compound	case	functional	remark	ICOHP(H-N), mean for added H bonded to 1 N [eV]	⟨ICOBI⟩(H–N), added H, CN_N = 1
HF-exposed β-Si3N4(0001) with 6.0 NH2/nm² and 6.0 NH/nm², after 0.7 HF/nm² had adsorbed	1.50 nm² cell	r2SCAN+rVV10	from a provisional projection	-9.06	0.88